Ru(0001), with a quarter layer of O in hcp hollows (2×2), surface Ru atom (bonded to 9 Ru, and to F of the adsorbate; 1.2 Å below the adsorbate-free surface's top heavy atom) beside adsorbed atomic F, coverage 0.99 per nm² by r2SCAN ΔSCF on r2SCAN+rVV10 geometries (remark: its lab check passed, but had no case like this) => BE(Ru 3d5/2) relative to the Fermi edge with single-line experimental calibration 280.02 eV, XPS chemical shift of Ru 3d5/2 from the substrate component 0.03 eV, initial-state part of BE(Ru 3d5/2) − BE(substrate Ru 3d5/2) 0.12 eV, final-state term of ΔE$_B$(Ru 3d5/2) relative to the substrate peak -0.09 eV
clean RuAl(110) surface, surface Ru atom (bonded to 6 Al and 4 Ru, and to 2 Cl of the adsorbate; 0.1 Å above the adsorbate-free surface's top heavy atom) beside reacted Si2Cl6 (split into Cl3Si2 (on Ru) and 3 × Cl (on Al and Ru)), areal coverage of 1.00 per square nanometer by PBEsol ΔSCF on r2SCAN+rVV10 geometries (remark: its lab check passed, but had no case like this; its calibration, in a metal, may not carry over; other products may be lower) => BE(Ru 3d5/2) relative to the Fermi edge with single-line experimental calibration 278.98 eV